{"formula": "gas-phase dissociative ionization e⁻ + ReO2(OMe) → ReO2 + OCH3⁺ (rearranged) + 2 e⁻", "xc": "PBE0-D3(BJ)//ωB97X-D3(BJ)", "remark": "not checked against measurements", "thermochemical threshold at 0 K [eV]": 11.98}
{"formula": "gas-phase ion-pair formation e⁻ + Sn(NMe2) → Sn⁺ + NMe2⁻ + e⁻", "xc": "r2SCAN-D4//ωB97X-D3(BJ)", "remark": "not checked against measurements", "thermochemical threshold at 0 K [eV]": 9.29}
{"formula": "electron-impact dissociative attachment of NbI₅ gas forming NbI₄ and I⁻", "xc": "PBE0-D3(BJ)//ωB97X-D3(BJ)", "remark": "not checked against measurements", "thermochemical threshold at 0 K [eV]": -1.54}
{"formula": "the gas-phase dissociative electron attachment e⁻ + GeHCl2 → GeCl2⁻ + H", "xc": "r2SCAN-D4//ωB97X-D3(BJ)", "remark": "not checked against measurements", "thermochemical threshold at 0 K [eV]": -0.12}
{"formula": "the gas-phase dissociative ionization e⁻ + TaF(OH) → TaF⁺ + OH + 2 e⁻", "xc": "CCSD(T)//ωB97X-D3(BJ)", "remark": "not checked against measurements; a ground state's spin is unsure", "thermochemical threshold at 0 K [eV]": 13.11}
{"formula": "gas-phase Ge(SiH₃)₃⁺ production via e⁻ + Ge(SiH₃)₄ → Ge(SiH₃)₃⁺ + SiH₃ + 2e⁻", "xc": "r2SCAN-D4//ωB97X-D3(BJ)", "remark": "not checked against measurements", "thermochemical threshold at 0 K [eV]": 10.01}
{"formula": "CI⁺ formation from gas-phase CBrI (e⁻ + CBrI → CI⁺ + Br + 2e⁻)", "xc": "r2SCAN-D4//ωB97X-D3(BJ)", "thermochemical threshold at 0 K [eV]": 11.52}
{"formula": "the gas-phase dissociative electron attachment e⁻ + PhSH → Ph + SH⁻", "case": "parent molecule: benzenethiol", "xc": "B2GP-PLYP-D3(BJ)//ωB97X-D3(BJ)", "remark": "not checked against measurements", "thermochemical threshold at 0 K [eV]": 1.52}
{"formula": "gas-phase IrO₂⁺ production via e⁻ + IrO₂(OH) → IrO₂⁺ + OH + 2e⁻", "xc": "PBE0-D3(BJ)//ωB97X-D3(BJ)", "remark": "not checked against measurements", "thermochemical threshold at 0 K [eV]": 14.11}
{"formula": "gas-phase dissociative electron attachment e⁻ + GeMe2(OMe) → GeMe2⁻ + OCH3", "xc": "PBE0-D3(BJ)//ωB97X-D3(BJ)", "remark": "not checked against measurements", "thermochemical threshold at 0 K [eV]": 2.03}
{"formula": "gas-phase dissociative electron attachment e⁻ + RuMe3 → RuMe2 + CH3⁻", "xc": "B2GP-PLYP-D3(BJ)//ωB97X-D3(BJ)", "remark": "not checked against measurements", "thermochemical threshold at 0 K [eV]": 2.52}
{"formula": "gas-phase ion-pair formation e⁻ + Ge(OMe)2 → Ge(OMe)⁺ + OCH3⁻ + e⁻", "xc": "CCSD(T)//ωB97X-D3(BJ)", "remark": "not checked against measurements", "thermochemical threshold at 0 K [eV]": 8.96}
{"formula": "the gas-phase dissociative ionization e⁻ + SiH3(iPr) → SiH3 + iPr⁺ + 2 e⁻", "xc": "PBE0-D3(BJ)//ωB97X-D3(BJ)", "remark": "not checked against measurements", "thermochemical threshold at 0 K [eV]": 10.61}
{"formula": "gas-phase EI fragmentation SiF₃(OCH₂CF₃) + e⁻ → [OCH₂CF₃]⁺ (rearrangement ion) + SiF₃ + 2e⁻", "xc": "r2SCAN-D4//ωB97X-D3(BJ)", "remark": "not checked against measurements", "thermochemical threshold at 0 K [eV]": 13.00}
{"formula": "the gas-phase dissociative electron attachment e⁻ + BMe2Cl → BMe2⁻ + Cl", "xc": "PBE0-D3(BJ)//ωB97X-D3(BJ)", "remark": "not checked against measurements", "thermochemical threshold at 0 K [eV]": 5.39}
{"formula": "the gas-phase dissociative ionization e⁻ + WOCl4(OH2) → WOCl3(OH2)⁺ + Cl + 2 e⁻", "xc": "ωB97M-V//ωB97X-D3(BJ)", "remark": "not checked against measurements", "thermochemical threshold at 0 K [eV]": 10.57}